With LDA, we obtain for a sheet of MoTe2 (P-6m2) (4 layers) a direction-averaged hole mass mh (harmonic mean) of 0.664 m₀.

Calculations on a sheet of Sr2TeBr2 (R-3m) (number of layers: 1) with r²SCAN+D3(BJ) yield an electron affinity χ of 2.78 eV.

Calculations on neutral Sn on the Pt site (site 4 of 4) in Pt9ZnSn2 (P4/mmm) (24 atoms/cell) with SCAN+rVV10 yield an electronic density of states near the Fermi level (within about 0.4 eV) of 0.299 states/eV per atom.

Calculations on Pd5Al2 (C2/c) with PBEsol yield a Debye temperature from elastic wave velocities of 282.7 K.

With LDA, we obtain for a UAsS(100) slab (P4/nmm) (9.5 Å thin film) an electronic density of states near the Fermi level (within about 0.2 eV) of 1.994 states/eV per atom, a spin polarisation of the electronic states near the Fermi level of 80.65 % and a maximum site-projected spin moment of 1.919 μB.

With TASK, we obtain for the (110) face of MoO2 (molybdenum(IV) oxide) (Fm-3m) (8.7 Å thin film) a total magnetic moment per atom of 0.67 μB/atom.

With SevenNet-l3i5 (machine-learned potential), we obtain for Be incorporated on the Mg sublattice (site 1 of 2) in Mg3Cd3Zn2S8 (P-4) (1 out of 6) a substitution energy E_sub of 0.96 eV.

Calculations on CaFeC (P4/nmm) with PBEsol yield a lowest optical phonon frequency at Γ (imaginary shown as negative) of 112.8 cm-1.

With BEEF-vdW, we obtain for Fe13InGa2 (Amm2) (remark: doubtful: it includes the strain energy of another functional's geometry) a ΔHf of 0.01 eV/atom.

With PET-OMat-S (machine-learned potential), we obtain for NiMoB (P4/nbm) a c44 of 106.0 GPa, a maximum zone-centre vibrational frequency of the computational cell of 659.1 cm-1, a VRH Poisson's ratio of 0.321, a longitudinal acoustic velocity (polycrystalline average) of 6.742 km s⁻¹, a S-wave velocity of the polycrystalline material of 3.461 km s⁻¹ and a Debye temperature from elastic wave velocities of 525.8 K.

With BEEF-vdW, we obtain for LuH2Br (R-3m) a direction-averaged hole mass mh (harmonic mean) of 0.294 m₀, a G_Hill of 15.52 GPa, an E_Hill of 38.91 GPa, a c11 of 116.0 GPa and a c12 of 33.62 GPa.

With r²SCAN+rVV10, we obtain for Al2B5N5As2 (R3m) a ΔHf of -0.51 eV/atom.

Calculations on a MgGa2GeO6(110) slab (C2/c) (12.9 Å thin film) with r²SCAN+D3(BJ) yield an electron affinity χ of 4.73 eV.

With GAM, we obtain for Zr2Nb2Ta4SiGe3 (I4mm) a ΔHf of -0.51 eV/atom.

With r²SCAN, we obtain for a Mg2CuAs2O8(001) slab (P-1) (12.4 Å thin film) an ionization potential of 7.54 eV.

With MACE-MPA-0 (machine-learned potential), we obtain for Sc3MnNi2 (P4/mmm) (remark: without LO-TO splitting) an ω_max(Γ) of 198 cm-1.

With SevenNet-l3i5 (machine-learned potential), we obtain for a HfIn2(001) slab (I4_1/amd) (6.7 Å thin film) a surface formation energy of 1.12 J m⁻².

Calculations on SnGeBi2Te5 (R3m) with r²SCAN+rVV10 yield a lattice parameter a of 4.324 angstrom and a cell parameter along the c axis of 54.95 angstrom.

Calculations on the (0001) face of Bi2Se3 (dibismuth triselenide) (R-3c) (6.5 Å thin film) with LDA (remark: doubtful: it includes the strain energy of another functional's geometry) yield a surface formation energy of 0.42 J m⁻².

Calculations on Al incorporated on the Co sublattice in MgLa2CoC (P4/mmm) (1 out of 6) with PBEsol yield an electronic density of states near the Fermi level (within about 0.4 eV) of 0.696 states/eV per atom.

Calculations on P incorporated on the Se sublattice (site 2 of 5) in ordered SnS0.75Se1.25 (P3m1) (1 out of 15) with r²SCAN+D3(BJ) (remark: doubtful) yield a substitution energy E_sub of 2.08 eV.

Calculations on a PdNiCu2(10-10) slab (R-3m) (4.5 Å thin film) with HISS yield an electronic density of states near the Fermi level (within about 0.2 eV) of 0.201 states/eV per atom, a spin polarisation of the electronic states near the Fermi level of -3.59 % and a maximum site-projected spin moment of 1.006 μB.

Calculations on MgAl2SnO6 (R3) with HSE06 yield a computed band gap of 5.23 eV.

With PBEsol, we obtain for Sr3CaAu6Ag2 (F222) an electronic density of states near the Fermi level (within about 0.4 eV) of 0.349 states/eV per atom.